## (0001) LaF$_3$, ligand transfer F* + HCOOH → HCOO* + HF, which hands HCOO to a top La atom (originally bonded to 9 F), periodic surface cell, 1.33 nm² in area
r2SCAN+rVV10 results
remark: the saddle may be that of another motion
Bader charge on the reacting La atom in the transition state: 2.38 e
Bader charge on the reacting F atom in the transition state: -0.77 e
Bader charge on the reacting H atom in the transition state: 0.72 e
Bader charge on the reacting O atom in the transition state: -1.27 e